VRuCoPt in Pmmm, neutral ruthenium on the vanadium site (Ru_V), supercell size: 32 atoms by HSEsol -> density of states N(E) averaged over approximately EF ± 0.4 eV 0.518 states/eV per atom
SnSi3C2Ge2 in P3m1, neutral Sn vacancy (site 2 of 2), 48-atom cell by r2SCAN -> density of states N(E) averaged over approximately EF ± 0.4 eV 0.152 states/eV per atom
pyrite IrO₂, phosphorus on the oxygen site (PO), 1 out of 16 by vdW-DF-C09 -> density of states N(E) averaged over approximately EF ± 0.4 eV 0.589 states/eV per atom
Zr2CuP in Amm2, Mn substituting for Cu, 1 in 7 by HSE06 -> density of states N(E) averaged over approximately EF ± 0.4 eV 0.460 states/eV per atom
La₂Ni₄GeP₃ in P4mm, neutral phosphorus on the nickel site (PNi) (next to 2 Ge and 2 P), supercell size: 30 atoms by PBEsol -> density of states N(E) averaged over approximately EF ± 0.4 eV 0.436 states/eV per atom
NbTi₅O₁₂ in C2/m, neutral hydrogen in an interstitial position (Hᵢ), supercell size: 36 atoms by HSE06 -> density of states N(E) averaged over approximately EF ± 0.4 eV 0.363 states/eV per atom
Pt₂AgGa in P4/mmm, silicon on the gallium site (SiGa), 1 out of 8 by HSE06 -> density of states N(E) averaged over approximately EF ± 0.4 eV 0.205 states/eV per atom
delafossite CuFeO2 in R-3m by PBEsol (remark: doubtful: it relaxed to a cell whose proportions differ from the given one's by over 8%) -> density of states N(E) averaged over approximately EF ± 0.4 eV 0.612 states/eV per atom, spin polarisation near the Fermi level -86.99 %, max. atomic spin moment ms 0.926 μ_B; vs experimental value: ordered moment = 4.4 μB (delafosite, for Fe)
Sn₃Te in P4/mmm, sulfur on the tellurium site (STe), 1 out of 8 by WC -> density of states N(E) averaged over approximately EF ± 0.4 eV 0.431 states/eV per atom
Ba3Au4 in R-3, Cu substituting for Au (site 1 of 3), 1 in 16 by HISS -> density of states N(E) averaged over approximately EF ± 0.4 eV 0.496 states/eV per atom
NiSiP₂ in P4̄m2 by r2SCAN+rVV10 -> density of states N(E) averaged over approximately EF ± 0.4 eV 0.395 states/eV per atom
IrCo2Ga in F-43m, Mn substituting for Co (next to 4 Co and 4 Ir), 1 in 16 by r2SCAN -> density of states N(E) averaged over approximately EF ± 0.4 eV 0.516 states/eV per atom, spin polarisation near the Fermi level -40.18 %, max. atomic spin moment ms 3.478 μ_B
Ni₃InSn₅ in P6/mmm by HSEsol -> density of states N(E) averaged over approximately EF ± 0.4 eV 0.445 states/eV per atom
CaLa₂CSn in P2/m by LDA -> density of states N(E) averaged over approximately EF ± 0.4 eV 0.361 states/eV per atom
HfMoO₄ in Cmmm by PBEsol+SOC -> density of states N(E) averaged over approximately EF ± 0.4 eV 0.371 states/eV per atom, max. atomic spin moment ms 1.695 μ_B, largest absolute orbital contribution to an atom's magnetic moment 0.098 μ_B
Fe₃Co₂Ga in C2/m by HSE06 -> density of states N(E) averaged over approximately EF ± 0.4 eV 0.320 states/eV per atom, spin polarisation near the Fermi level -28.83 %, max. atomic spin moment ms 3.162 μ_B